Within r²SCAN+rVV10, YTiF₇ [Pmmn] is found to have a ρ of 4.11 g cm⁻³, an E_hull (compound itself excluded from the hull) of 84 meV per atom and a crystal binding energy relative to isolated atoms of 5.71 eV per atom.
Within r²SCAN, VCuSi [P6̄2m] is found to have a max. atomic moment of 1.64 μ_B, a magnetization of 0.55 T, an abs(P(EF)) of 35 % and an E(lowest non-FM order) − E(FM) of 21 meV per magnetic atom.